| Formula | Space group | Case | Theory | Remark | Result |
|---|---|---|---|---|---|
| m-HfO2 | - | nitrogen replacing oxygen adjacent to zirconium replacing hafnium, charge +2, spin 1/2, on the O site with 3 Hf at a mean 2.08 Å, about C1 symmetry, nucleus: Hf with 6 O at 2.05 to 2.23 Å and 1 N at 2.24 Å, 2.24 Å from the atom with the most spin | DFT-HSE06 | the isotropic part lacks core polarization | principal ¹⁷⁷Hf hyperfine value (smallest in size) -13.8 MHz; principal ¹⁷⁷Hf hyperfine value (middle in size) -14.5 MHz; principal ¹⁷⁷Hf hyperfine value (largest in size) -16.5 MHz |
| ligand-exchange equilibrium [Hf(OH)4(H2O)2] + C7H6O3 ⇌ [Hf(C7H4O3)(OH)2(H2O)3] + H2O in water | - | ligand, in any protonation state: salicylate | PBE0-D3(BJ)/SMD//B3LYP-D4 with 12 explicit outer waters | not checked against measurements, and ωB97M-V/SMD's mean absolute error on binding constants is 2.5 log units | log10 of the equilibrium constant at 25 °C 4.7 |
| a-InGaZnO4 terminated by OH at an areal density of 6.9 nm⁻² | - | band of the symmetric C-H stretch of CH3 bonded to C (2 modes per cell) at the reacting site before the step O-SiH2(NEt2)* + H2O → O-SiH2(OH)* + HNEt2 (earlier: SiH2(NEt2)2 binds at O-H and loses NEt2 as HNEt2), 1.2 nm² surface cell | rev-vdW-DF2 | such values missed their lab check in r2SCAN+rVV10; one small patch, and a learned potential made the glass | harmonic wavenumber (intensity-weighted mean) 2939 cm-1 |
| alpha-quartz SiO2 | P3221 | Al on Si's site next to Al on Si's site, in its lowest form at each charge | HSEsol | not checked against measurements | relaxation volume (charge -1, Fermi level at the valence band top) 19.8 Å³; relaxation volume (charge -1, Fermi level at the conduction band bottom) 3.2 Å³ |
| clean monoclinic ZrO2(-111) slab | - | C atom (in C3H7O; bonded to H, O and 2 C) of reacted Ti(OiPr)4 (split into C9H21O3Ti (on O and Zr) and C3H7O (on Zr)), adsorbate coverage of 0.56 per nm² | r2SCAN ΔSCF on r2SCAN+rVV10 geometries | not checked against measurements; other products may be lower | core-level C 1s binding-energy shift (relative to C bonded to H, O and 2 C in gaseous Ti(OiPr)4) -0.68 eV; initial-state part of the C 1s shift (relative to C bonded to H, O and 2 C in gaseous Ti(OiPr)4) 0.31 eV; final-state (screening) part of the C 1s shift (relative to C bonded to H, O and 2 C in gaseous Ti(OiPr)4) -0.99 eV |
| NH2(ads) on Ir(211) at a preadsorbed hfac coverage of 1.6 nm⁻² | - | 1.82 nm² cell, hfac: hexafluoroacetylacetonate | RPBE//rev-vdW-DF2 | the same calculation in rev-vdW-DF2 missed its lab check on clean surfaces | formation energy (against NH3(g) and H2(g)) -0.88 eV |
| rock salt ZnS with Mg on 50% of the cation sites | - | stress-free, one quasi-random Zn24Mg24S48 cell | DFT-PBEsol | the same calculation in r2SCAN+rVV10 missed its lab check | energy relative to the wurtzite phase 201.0 meV per formula unit |
| dimerized Si(100) slab (2×1 reconstruction, one terminal H per dimer atom) | - | band of the symmetric C-H stretch of CH3 bonded to O (one mode per cell) at the reacting site after the step Si-H* + Hf(MeCp)2Me(OMe) → Si-Hf(MeCp)2(OMe)* + CH4, 1.2 nm² surface cell | rev-vdW-DF2 | not checked against measurements; the product may have lower forms | infrared intensity (per cell, field normal to the surface) 9.7 km/mol |